## 4H-SiC (P63mc), Sc on Si's site next to Si on C's site, in its lowest form at each charge
DFT (r2SCAN) results
remark: not checked against measurements
relaxation volume ΔV_rel of the 0 charge state: 23.2 Å³
slope of the defect formation energy versus biaxial strain in the (001) plane (tensile positive) for charge state 0: -833 meV/%
∂E_form/∂ε for [100] uniaxial loading with free lateral relaxation, tensile strain positive, charge 0: -333 meV/%

## alpha-Al2O3 (R-3c), Ga on Al's site next to Y on Al's site, in its lowest form at each charge
DD-r2SCAN results
remark: not checked against measurements
relaxation volume in charge state -2 with the Fermi level at the valence band maximum: 29.5 Å³
charge-state -2 relaxation volume, Fermi level pinned to the conduction band edge: 13.4 Å³
strain derivative of the defect formation energy, dE_f/dε, for biaxial tension in the (001) plane, q = -2, E_F at the VBM: -1062 meV/%
dE_f/dε (uniaxial stress ∥ [100], tensile ε > 0, q = -2, E_F = E_VBM): -375 meV/%

## monoclinic hafnium oxide (P2_1/c, No. 14), lanthanum atom occupying a hafnium lattice site complexed with an aluminum atom occupying a hafnium lattice site, lowest-energy configuration for each charge state
DFT (r2SCAN) results
remark: not checked against measurements
relaxation volume in charge state -2 with the Fermi level at the valence band maximum: 11.3 Å³
charge-state -2 relaxation volume, Fermi level pinned to the conduction band edge: 9.6 Å³
strain derivative of the defect formation energy, dE_f/dε, for biaxial tension in the (001) plane, q = -2, E_F at the VBM: -125 meV/%
dE_f/dε (uniaxial stress ∥ [100], tensile ε > 0, q = -2, E_F = E_VBM): -144 meV/%

## gallium arsenide (GaAs), silicon atom occupying an arsenic lattice site complexed with a silicon atom occupying an arsenic lattice site, lowest-energy configuration for each charge state
DD-r2SCAN results
relaxation volume ΔV_rel of the 0 charge state: -1.7 Å³
lowest (most negative or least positive) strain derivative of the formation energy among defect orientations, (001) biaxial tension, q = 0: -23 meV/%
max. slope of formation energy vs. (001) biaxial tensile strain across orientational variants of the defect, charge 0: 74 meV/%
rate of change of the formation energy with uniaxial-stress tensile strain along [110], q = 0, lowest value over orientations: -35 meV/%
maximum ∂E_form/∂ε over orientations, uniaxial tension along [110] with lateral relaxation, charge state 0: 107 meV/%